Calculated properties

Within r²SCAN, Re2ZnAl in P4mm is found to have a magnetic moment of 0.00 μB/atom.